DFT results

Formula	System	Functional	Remark	Result
amorphous In-Zn-O with In:Zn = 1:5	Zn atom (bonded to 4 O at 1.96 to 2.12 Å), non-defective cell, melt-quench realization 1	r2SCAN with semicore states	such values missed their lab check; a learned potential made the glass	C_Q(⁶⁷Zn) -15.9 MHz
Si DB backed by three Si atoms near the Si(001)/SiO2 interface, interface model 3	0.8 Å into the Si from interface 2, total charge 0, reaction: Si• + H2 → Si-H + H	DFT (r2SCAN)	one path at one site in one model; the same calculation in HSE06 missed its lab check	relative energy of the initial state (zero: separated neutral dangling bond and H2 gas molecule) 0.25 eV; ΔE of reaction, isolated reactants to isolated products 1.28 eV
a 3-layer stack of MoSe2 in AbA BcB AbA stacking	sites lettered from the bottom, anions in capitals, in an applied vertical field D/ε0, positive upward, atoms held fixed, steps are vacuum above minus below, without the applied field's own drop	DFT (LDA)	not checked against measurements	step in electrostatic potential at an applied E-field of 2 V nm⁻¹ 3385.7 mV
metathesis reaction ScBr3 + AlH3 → ScHBr2 + AlH2Br in the gas phase	-	r2SCAN-D4//ωB97X-D3(BJ)	not checked against measurements	enthalpy change of the reaction at 298 K 65.1 kJ mol⁻¹
gas-phase reaction MoO2Br2 + HOSiH2OSiH2OH → MoO2(OSiH2OSiH2OH)Br + HBr	second reactant: a molecular model of a pair of neighbouring silanols; surface modeled: silica	CCSD(T)//ωB97X-D3(BJ)	not checked against measurements; the new group bends back onto the metal, which a surface may not allow	enthalpy change of the reaction at 298 K -9.0 kJ mol⁻¹
AlCl3 on am-SiO2 with a surface Si-CH3 concentration of 4.1×10¹⁴ cm⁻²	molecularly adsorbed at 0.69 per nm²	r2SCAN+rVV10	not checked against measurements; one small patch, and a learned potential made the glass	E(adsorbate/surface) − E(surface) − ½E(Al2Cl6) -0.61 eV
amorphous In-Zn-O with In:Zn = 5:1	In atom (neighbours O at 2.15, 2.18, 2.19, 2.23, 2.29 and 2.45 Å; nearest metal Zn at 3.09 Å; 4.93 Å from the defect) at an O vacancy (charge +1; the missing O was bonded to 3 In; nearest metals In at 1.8 Å, In at 2.0 Å, In at 2.2 Å, In at 3.6 Å and In at 3.6 Å)	HSE06 on r2SCAN geometries	not checked against measurements; a learned potential made the glass; this method's Ga and In couplings were 30 to 70% too small in two measured radicals; the isotropic part lacks core polarization; this form is never the stable one in HSE06	isotropic ¹¹⁵In HFCC 31.1 MHz; ¹¹⁵In hyperfine coupling tensor principal component (smallest in magnitude) 29.3 MHz; intermediate-magnitude principal value of the ¹¹⁵In hyperfine tensor 29.5 MHz; ¹¹⁵In hyperfine interaction along the principal axis of strongest coupling 34.4 MHz
loss of one H atom from adsorbed BHF to the Ir(211) surface, leaving BF* and H*	-	harmonic transition-state theory on RPBE//rev-vdW-DF2	the saddle is mainly another motion than the bond's breaking	log₁₀ of the forward rate constant kf (s⁻¹) at 200 °C 12.6; log₁₀ of the forward rate constant kf (s⁻¹) at 300 °C 12.6; log₁₀ of the forward rate constant kf (s⁻¹) at 400 °C 12.6; log10 of the reverse rate coefficient in s⁻¹ per surface site at 300 °C, for unit coverages of the reacting species 0.6